Calculated properties

formula	space group	functional	remark	result
rubidium silver sulfide (RbAgS)	P4/nmm	revTPSS	doubtful	hole effective mass (harmonic mean over directions) 0.913 m₀
Bi<sub>2</sub>Si<sub>2</sub>O<sub>7</sub>	C2/m	PBEsol+D3(BJ)	-	hole effective mass (harmonic mean over directions) 0.920 m₀
Sr<sub>4</sub>Zn<sub>2</sub>SbAsBi<sub>2</sub>	Cm	DFT-r2SCAN	-	hole effective mass (harmonic mean over directions) 0.148 m₀; Γ-point frequency of the computational cell's topmost phonon branch 218.8 cm^-1
magnesium vanadium oxide (Mg<sub>2</sub>V<sub>2</sub>O<sub>7</sub>)	C2/m	SCAN+rVV10	-	hole effective mass (harmonic mean over directions) 2.042 m₀